Simulation summary

Cu(100) slab with a single Cl-for-Cu substitution at 3.6 Å depth
functional: BEEF-vdW on rescaled rev-vdW-DF2 geometries
remark: the same calculation in rev-vdW-DF2 missed its lab check on pure metals
ΔE for host + HCl(g) → host with Cl replacing one Cu + ½ H2(g) + Cu(s): 2.26 eV
seg. energy (ref. like site at depth 5.4 Å, negative favors this site): 0.10 eV

substitutional niobium on an tungsten site in a-WN, mean over sites
functional: r²SCAN
remark: not checked against measurements; a learned potential made the glass
site-substitution energy against elemental bulk Nb and W: -1.64 eV

W(100) slab with a single B-for-W substitution at 4.6 Å depth, B relaxes off the site
functional: BEEF-vdW on rescaled rev-vdW-DF2 geometries
remark: the same calculation in rev-vdW-DF2 missed its lab check on pure metals
reaction energy of B-for-W substitution by BH3 gas, with 3/2 H2(g) and solid W as by-products: 2.18 eV

O_Cu defect 3.5 Å beneath the Al-terminated (001) surface of θ-CuAl2, O relaxes off the site
functional: RPBE on rescaled rev-vdW-DF2 geometries
remark: the same calculation in rev-vdW-DF2 missed its lab check on pure metals; metastable, as the impurity lies lower away from the site
incorporation energy of O in place of Cu (vs. gaseous H2O less H2 for O, crystalline Cu for the removed atom): 0.67 eV